Simulation summary

[r²SCAN] CsNa4Ag3F12 (cesium sodium silver fluoride) (Im-3, no. 204): closest Ag–F contact distance = 2.03 Å, closest Na–F contact distance = 2.28 Å, closest Cs–F contact distance = 3.08 Å
[r²SCAN] intermetallic Sc4RuPd2Sn (R-3m, no. 166): closest Sc–Ru contact distance = 2.68 Å, closest Sc–Pd contact distance = 2.78 Å, closest Sc–Sn contact distance = 2.97 Å
[r²SCAN+rVV10] C10H5F3N4S (P-1, no. 2): closest H–N contact distance = 1.01 Å, closest C–H contact distance = 1.09 Å, closest C–N contact distance = 1.16 Å, closest C–F contact distance = 1.33 Å, smallest carbon–carbon separation d_min = 1.37 Å, closest C–S contact distance = 1.74 Å
[r²SCAN] BiPdSbO6 (P-31c, no. 163): closest Sb–O contact distance = 1.99 Å, closest Pd–O contact distance = 2.00 Å, closest Bi–O contact distance = 2.37 Å
[r²SCAN] intermetallic CaMg2Zn6 (Immm, no. 71): smallest zinc–zinc separation d_min = 2.54 Å, closest Mg–Zn contact distance = 2.75 Å, closest Ca–Zn contact distance = 3.00 Å
[r²SCAN] Ni6Si2P (P-62m, no. 189): closest Ni–P contact distance = 2.21 Å, closest Ni–Si contact distance = 2.25 Å
[r²SCAN] intermetallic Ti2MnPd (P4/mmm, no. 123): closest Ti–Mn contact distance = 2.56 Å, closest Ti–Pd contact distance = 2.73 Å
[r²SCAN] intermetallic CaIrIn2 (Pnma, no. 62): closest Ir–In contact distance = 2.72 Å, closest Ca–Ir contact distance = 2.95 Å